HSE06 on r2SCAN geometries predicts that the quadruple Shockley stacking fault (4,4) on (0001) in SiC (space group P63mc) (4H polytype, Zhdanov numbers counted towards the Si face) (remark: not checked against measurements) has a fault energy of 7.2 mJ/m². HSE06 on r2SCAN geometries gives the IDB*-type inversion domain boundary on the (101̄0) plane of GaN (space group P6₃mc, no. 186) (hole concentration 10×10²⁰ cm⁻³) (remark: not checked against measurements; the cell has little or no gap) a fault energy of 309 mJ/m². RPBE on r2SCAN geometries gives the embedded four-layer slab with cubic stacking on (0001) in Be (space group P6₃/mmc, no. 194) (for the two interfaces together) (remark: not checked against measurements) a fault energy of 1093 mJ/m². HSE06 on r2SCAN geometries predicts that the coherent twin boundary with (111) as the twin plane in GaSb (space group F4̄3m, no. 216) (rotational twin, p-type, carrier concentration 2×10^20 cm^-3) (remark: not checked against measurements; the cell has little or no gap) has a fault energy of 19.6 mJ/m². HSE06 on r2SCAN geometries gives the anti-phase boundary on the (110) plane in AlAs (space group F4̄3m, no. 216) (after in-plane rigid-body translation from the ideal structure, free electron concentration 2×10²⁰ cm⁻³) (remark: not checked against measurements; the cell has little or no gap) a fault energy of 922 mJ/m². PBEsol on r2SCAN geometries predicts that the I1-type BSF on (0001) in InN (space group P6₃mc, no. 186) (2×10²⁰ e⁻/cm³ in the conduction band) (remark: not checked against measurements) has a fault energy of 32.9 mJ/m². LDA on r2SCAN geometries predicts that the I1-type BSF on (0001) in AlN (space group P6₃mc, no. 186) (10×10²⁰ e⁻/cm³ in the conduction band) (remark: not checked against measurements) has a fault energy of -34.5 mJ/m². HSE06 on r2SCAN geometries gives the anti-phase boundary on the (110) plane in GaAs (space group F4̄3m, no. 216) (after in-plane rigid-body translation from the ideal structure, free electron concentration 2×10²⁰ cm⁻³) (remark: not checked against measurements; the cell has little or no gap) a fault energy of 487 mJ/m².